DFT results

With DFT (PBEsol), we obtain for tetragonal Mg2LaSnGe (magnesium lanthanum tin germanide) in I4mm a lowest q = 0 optical phonon frequency ν_opt (minus sign if imaginary) of 78.20 1/cm.
Calculations on a neutral platinum antisite on the tin site in orthorhombic RhPtPdSn intermetallic in Pmmm (pure-element reservoirs, 32-atom supercell) with r²SCAN+SOC (remark: doubtful: it includes the strain energy of another functional's geometry) yield a defect formation energy of 2.0 eV.
With DFT (PBEsol), we obtain for HfPtPd2 in Cmcm a V/N of 16 Å3/atom.
Calculations on neutral interstitial strontium in trigonal SrSn2Se3 (strontium tin selenide) in P-3m1 (pure-element reservoirs, 24-atom supercell) with DFT (PBEsol) yield a defect formation energy of -0.6 eV.